Calculated properties

Calculations on a two-atom system of uncharged Zn and Re in free space (lowest-energy state found, with respect to the isolated atoms) with scalar-relativistic PBE0 (remark: not checked against measurements) yield a potential energy of interaction with the atoms 0.35 Å apart of 7870.2 eV, a potential energy of interaction with the atoms 0.4 Å apart of 5316.8 eV, a potential energy of interaction with the atoms 0.45 Å apart of 3724.1 eV, a potential energy of interaction with the atoms 0.5 Å apart of 2675.9 eV, a potential energy of interaction with the atoms 0.6 Å apart of 1420.9 eV and a potential energy of interaction with the atoms 0.7 Å apart of 771.4 eV.

Calculations on gallium-doped ZrO2 in the polar Pca2_1 phase, Ga on 6.25% of cation sites with compensating V_O on 1.56% of O sites ((111) growth plane, +1% biaxial strain, disorder represented by a single quasi-random Zr30Ga2O63 supercell) with r2SCAN+rVV10 (remark: not checked against measurements) yield a mean static relative permittivity at constant strain of 28.2, an ε_zz^S (static, z along the film normal) of 29.7, a tr(ε_∞)/3 of 4.98, a static dielectric tensor component ε_11 at fixed strain, with 1 along the long axis a of 21.4, a κ along b (static, fixed strain) of 28.7 and a static dielectric constant parallel to the polarization axis c at constant strain of 34.5.

Calculations on an ordered monolayer of the carboxylic acid C13H10O2 (R-COOH → RCOO* + H*, R = biphenyl-4-yl, H* on a surface anion) on clean (101) facet of anatase-phase TiO2 with BEEF-vdW on rev-vdW-DF2 geometries (remark: this kind of calculation missed its lab check; at one density or more, protons moved, so the layer isn't quite the equation's product) yield a surface density that minimises the energy per adsorbed molecule (2.58, 3.45 and 5.17 compared) of 3.45 molecules/nm².

Calculations on Mo(HF)NF* → MoNF* + HF* on the Mo/N-terminated β-Mo2N(001) surface with rev-vdW-DF2 (remark: this method puts whole depositions too far uphill) yield a reaction energy at infinite separation of the adsorbed species of -0.29 eV.